With DFT (r2SCAN), we obtain for In$_\text{Mg}$ in AgMg$_{2}$ (space group I4/mmm) (1/18 substitution) (remark: doubtful) an energy of substitution of 0.1 eV.